DFT results

the reaction CH3O* → CH3* + O* on Mo(321) by optB88-vdW//rev-vdW-DF2 (remark: not checked against measurements) → surface reaction energy ΔE, each adsorbate in its own cell -1.31 eV
methylated a-SiO2 representing SiOCH, with surface densities of 2.8 nm⁻² for Si-CH3 and 1.4 nm⁻² for OH, reaction [C2H3O2]* + RuCpEt(CO)2 → [C2H3O2]Ru(C5H5)Et(CO)* + CO (RuCpEt(CO)2 = dicarbonyl(cyclopentadienyl)(ethyl)ruthenium) at a full inhibitor layer of acetic acid (bound by AcOH + OH* → C2H3O2* + H2O; 0.7 per nm²), 1.45 nm² surface unit cell, gas-phase pressure of 10 Pa by transition-state theory on r²SCAN+rVV10 (remark: not checked against measurements; an unconfirmed saddle; one patch of a glass that a learned potential made; the slab may have a lower form; with estimated vibrations) → log10 of the site-normalized net reaction rate in s⁻¹ at 150 °C, with competing channels neglected -25.3, log10 of the site-normalized net reaction rate in s⁻¹ at 250 °C, with competing channels neglected -20.8, log10 of the site-normalized net reaction rate in s⁻¹ at 350 °C, with competing channels neglected -17.7
Ni_Al at the Σ5 (310)[001] STGB of CsCl-type RuAl, one Al atom replaced by solute per 0.84 nm² of GB, 3.2 Å from the boundary plane by r2SCAN meta-GGA (remark: not checked against measurements) → bulk-to-segregation-site energy difference for the solute, substitutional in bulk RuAl as reference (negative = exothermic segregation) -0.01 eV
the aqueous cleavage of the Ge-H bond of Ge(SiH3)2(OH)-H (a cluster model of SiGe) by water, 3 further explicit waters, in pure water, direct path with no adduct by r²SCAN-D4/SMD//B3LYP-D4 (remark: this method missed its lab check) → complexation free energy at 25 °C (reactant complex minus separated reactants) 11.0 kJ mol⁻¹, Gibbs energy of the activated complex minus that of the isolated reactants at 25 °C (Ge–O formation and Ge–H rupture with 2-fold hydrogen transfer) 138.5 kJ mol⁻¹, product-complex free energy at 25 °C, referenced to the free reactants 1.4 kJ mol⁻¹
hydroxylated monoclinic HfO2(-111), with 2.3 terminal OH and 2.3 bridging OH per nm², Si atom (in Cl3Si; bonded to 3 Cl, and to 2 O of the surface) of reacted SiCl4 (split into Cl3Si (on Hf and O) and Cl (on Hf)), coverage 0.76 per nm² by HSE06 ΔSCF on r²SCAN+rVV10 geometries (remark: not checked against measurements; other products may be lower) → XPS chemical shift of Si 2p3/2 vs. Si bonded to 4 Cl in SiCl4(g) -1.63 eV
gas-phase reaction CH3CH(CH3)NCCHNC(CH3)CH3 → CH3C(CH3)NCHCNH + CH3CHCH2 by ωB97M(2)//PBE0-D3(BJ) (remark: not checked against measurements) → molar reaction enthalpy at 298 K 91.3 kJ mol⁻¹
dissociative (e,2e) reaction of gas-phase NbF4 leading to neutral NbF3 and the F⁺ ion by ωB97M-V//ωB97X-D3(BJ) (remark: not checked against measurements; a ground state's spin is unsure) → thermochemical reaction threshold ΔE(0 K) 23.12 eV
low-density a-InGaZnO4 model with ρ = 5.53 g·cm⁻³, Ga atom (bonded to 4 O at 1.83 to 1.88 Å), defect-free quenched configuration #5 by HSE06 on r²SCAN geometries (remark: such values missed their lab check; a learned potential made the glass) → ⁷¹Ga quadrupolar coupling constant C_Q 14.1 MHz
the reaction Ni(CO)2* → Ni(CO)* + CO* on Al/Ni-terminated NiAl(110) by optB88-vdW//rev-vdW-DF2 (remark: the same calculation in rev-vdW-DF2 missed its lab check) → barrier height from the adsorbed reactant to the transition state 0.51 eV
amorphous InGaZnO_x (In/Ga/Zn molar ratio 2/1/1), Zn atom (bonded to 4 O; 2.61 Å from the defect) at interstitial H (charge -1; as a hydroxyl; nearest metals In at 2.6 Å, Zn at 2.6 Å, In at 2.6 Å, In at 2.6 Å and Zn at 2.7 Å) by r2SCAN meta-GGA (remark: such values missed their lab check; a learned potential made the glass; it may ionize in a larger cell; metals trap two of the electrons, and in HSE06 such forms are almost never as stable as charge +1) → ⁶⁷Zn C_Q 33.1 MHz, electric field gradient asymmetry parameter 0.25
amorphous InGaZnO_x (In/Ga/Zn molar ratio 3/1/2), O atom (bonded to 3 In and 1 Zn; 3.42 Å from the defect) at an O vacancy (charge 0; the missing O was bonded to 2 In, 1 Ga and 1 Zn; nearest metals In at 1.5 Å, In at 1.7 Å, Ga at 2.3 Å, Zn at 2.9 Å and Ga at 3.4 Å) by r2SCAN meta-GGA (remark: such values missed their lab check; a learned potential made the glass; includes a lasting rearrangement of the glass; the sign means little, as η is near 1) → C_Q(¹⁷O) -1.94 MHz, electric field gradient asymmetry parameter 0.97
clean Si(001)-(2×1) with a subsurface Ga atom under the reaction site, reaction PH3(g) → PH2* + H* (dissociative adsorption) at the two atoms of one dimer (bare Si and bare Si), 2.36 nm² simulation cell by transition-state theory on rev-vdW-DF2//r²SCAN+rVV10 (remark: r2SCAN+rVV10 missed its lab check on barriers) → decadic logarithm of the rate per available site in 1/s, from the gas phase over the barrier, at 1 Torr and 600 °C 4.3, decadic logarithm of the rate per available site in 1/s, from the gas phase over the barrier, at 1 Torr and 800 °C 4.0, decadic logarithm of the rate per available site in 1/s, from the gas phase over the barrier, at 1 Torr and 1000 °C 3.8
gas-phase reaction HfCp(OEt)3 → HfCp(OEt)2 + OEt by ωB97M(2)//PBE0-D3(BJ) (remark: not checked against measurements) → bond dissociation enthalpy, ΔH_298 470.1 kJ mol⁻¹
the gas-phase dissociative electron attachment e⁻ + Ir(Me-amd)(cod) → Ir(Me-amd)⁻ (rearranged) + cod, Me-amd: N,N'-dimethylacetamidinato, cod: 1,5-cyclooctadiene by B2GP-PLYP-D3(BJ)//ωB97X-D3(BJ) (remark: not checked against measurements; includes a large, rough spin-orbit shift; spin-contaminated) → thermochemical reaction threshold ΔE(0 K) 4.68 eV
Br adsorbed on clean Ru(0001), coverage 4.0 nm⁻², reaction HBr(g) → Br(surface) + 1/2 H2(g), in-plane supercell area: 0.76 nm2 by r²SCAN+rVV10 (remark: this method missed its lab check) → mean energy change of the reaction on going from zero to this coverage -2.25 eV
layered hexagonal (held flat) Al0.83Sc0.17N with compensating vacancies on 2.08% of the cation sites and compensating vacancies on 2.08% of the N sites, stress-free, one quasi-random Al39Sc8N47 cell by HSE06 on r²SCAN+rVV10 geometries (remark: not checked against measurements) → ΔE_VBM with respect to the wurtzite phase (aligned at anion sites) 0.23 eV, conduction band edge position relative to the wurtzite conduction band edge, aligned at the anions 0.40 eV
Ru adatom on fcc Ir(100), one per surface cell, periodic surface cell of 118 Å² by PBEsol + Boltzmann transport (remark: the same calculation in r2SCAN missed its lab check) → diffusivity of surface scattering, 1 - p (0 if perfectly specular) 0.539, (ρ − ρ_bulk)·d per surface of a thick film 3.96 μΩ cm nm, per-defect diffuse scattering cross section 32.7 Å², added resistivity × thickness versus the clean surface, scaled to one defect per nm² 2.40 μΩ cm nm
Sn(tBu)(NMe2)3 adsorbed on bare Cu(111), coverage 0.67 per nm², intact by r²SCAN+rVV10 (remark: partly dissociated, with a bond stretched by over 18%; at best metastable, as a reacted form is lower in r2SCAN+rVV10) → net charge of the adsorbed species by Bader partitioning -0.45 e, adsorption-induced work function change -1.12 eV
AsGaIn≡As• defect near the interface of Al2O3 on As-ended In0.5Ga0.5As(001), 1.3 Å into the In0.5Ga0.5As from interface 1, the upper As-terminated (001) face of In0.5Ga0.5As against Al2O3, total charge +1, reaction: As-H + H on an anion → bare As + H2 by r²SCAN + harmonic transition-state theory (remark: one path at one site in one model; a lower spin state wasn't relaxed; only H's modes are counted; no tunnelling; not checked against measurements) → deuterium kinetic isotope effect (k_H/k_D) for the backward reaction at 125 °C 3.3, deuterium kinetic isotope effect (k_H/k_D) for the backward reaction at 400 °C 2.5
gaseous VO(OMe)3, name: trimethoxooxovanadium by ωB97M-V//ωB97X-D3(BJ) (remark: not checked against measurements) → vertical ionization energy 10.00 eV, adiabatic ionization potential 9.51 eV, E(neutral) − E(anion) with both at the neutral equilibrium geometry 0.46 eV, EA_ad 1.62 eV, vertical detachment energy of the anion 2.69 eV
SiH3(NiPr2) on Si(100)-(2×1) with each dimer atom capped by a single F, coverage 0.85 × 10¹⁴ cm⁻², molecular state by r²SCAN+rVV10 (remark: at best metastable, as a reacted form is lower in r2SCAN+rVV10) → closest-contact distance between adsorbate Si and surface F atoms not bonded to each other 3.01 Å, largest change in silicon-hydrogen bond length on adsorption 0.029 Å
reaction [Ru(H2O)6]³⁺ + C2H4N4 ⇌ [Ru(C2H4N4)(H2O)5]³⁺ + H2O in aqueous solution, ligand, in any protonation state: 3-amino-1,2,4-triazole by r²SCAN-D4/SMD//B3LYP-D4 with no outer waters (remark: the same calculation in ωB97M-V/SMD missed its lab check; the method's mean absolute error on like measurements is 8.8 log units) → log10 of the stability constant at 25 °C 13.5
BF3 adsorbed on unsupported graphene, coverage 0.77 × 10¹⁴ cm⁻², molecular state by RPBE-D3//r²SCAN+rVV10 (remark: not checked against measurements) → E_ad (negative values indicate attraction to the surface) -0.17 eV
amorphous InGaZnO_x (In/Ga/Zn molar ratio 4/2/3), O atom (bonded to 4 In; 3.58 Å from the defect) at an O vacancy holding one H (charge +1; as H on metal; the missing O was bonded to 1 In, 1 Ga and 1 Zn; nearest metals Ga at 2.0 Å, Zn at 2.0 Å, In at 2.2 Å, In at 3.2 Å and In at 3.3 Å) by LAK on r²SCAN geometries (remark: such values missed their lab check; a learned potential made the glass; includes a lasting rearrangement of the glass) → C_Q(¹⁷O) 1.73 MHz
Ti2N (P4_2/mnm), Li dopant on a Ti site, chemical potentials bounded by the elemental phases or spontaneous vacancy formation, competing compounds not considered by PBEsol on r²SCAN geometries (remark: not checked against measurements) → solution energy of Li under Ti-rich conditions, relative to bulk Li 2.14 eV, solution energy of Li under N-rich conditions, relative to bulk Li -0.07 eV
the reaction Ir(C2H4)(Cp)* → Ir(Cp)* + C2H4* on Al/Ir-terminated IrAl(110) by RPBE//rev-vdW-DF2 → barrier height from the adsorbed reactant to the transition state 0.99 eV
gas-phase reaction InMe2Et → InHMe2 + C2H4 by PBE0-D3(BJ) (remark: not checked against measurements) → enthalpy change of the reaction at 298 K 110.9 kJ mol⁻¹, reaction entropy ΔS_r (298 K, 1 bar) 128 J/(mol K)
otherwise H-covered Si(001)-2×1, reaction Si2H6(g) → SiH3* + SiH3* (dissociative adsorption; SiH3 goes to the P atom and SiH3 to the Si atom) at the two atoms of one dimer (bare Si and bare P), 2.36 nm² cell by transition-state theory on HSE06-D3(BJ)//r²SCAN+rVV10 with a CCSD(T) cluster correction (remark: r2SCAN+rVV10 missed its lab check on barriers) → log10(k/s⁻¹) from the adsorbed state at 800 °C 9.3, log10(k/s⁻¹) from the adsorbed state at 1000 °C 9.8
non-crystalline In-Zn oxide of metal composition In:Zn = 1:1, O atom (bonded to 1 In and 2 Zn at 1.87 to 2.06 Å), defect-free quenched configuration #1 by HSE06 on r²SCAN geometries (remark: such values missed their lab check; a learned potential made the glass) → C_Q(¹⁷O) 4.16 MHz
fluorosilicate glass (SiOF) with 7% F (modelled as Si36F8O68), one Cl2 molecule, at one cell's lowest site, centred 3.38 Å from the nearest atom of the undisturbed glass, closest contact Cl to F 2.82 Å, at rest by r²SCAN+rVV10 (remark: the glass is a bond-switching model) → ω_harm of the guest (highest mode, fixed host) 550 cm-1, guest harm. vib. freq. (2nd highest, glass fixed) 70 cm-1, 3rd highest harmonic normal-mode frequency of the gas species with the glass network fixed 60 cm-1, 4th highest harmonic frequency from the guest-only partial Hessian 50 cm-1, 5th highest harmonic frequency from the guest-only partial Hessian 40 cm-1, 6th highest harmonic frequency from the guest-only partial Hessian 30 cm-1
dissociation of adsorbed CH3C into adsorbed CH2C and adsorbed H on the Ru/Si-terminated (110) surface of CsCl-type RuSi by optB88-vdW//rev-vdW-DF2 (remark: not checked against measurements) → surface reaction energy ΔE, each adsorbate in its own cell 0.09 eV
the reaction NH3* + Cl* → NH2* + HCl* on Si-terminated NiSi2(111) by rev-vdW-DF2 → d_TS(N-H), breaking bond 2.76 Å, H-Cl separation at the saddle point for the nascent bond 1.31 Å, rigid-slab imaginary frequency at the first-order saddle point, given as a positive number 221 cm-1, net adsorbate charge at the transition state from Bader analysis -0.77 e, ZPE correction to the forward barrier -0.20 eV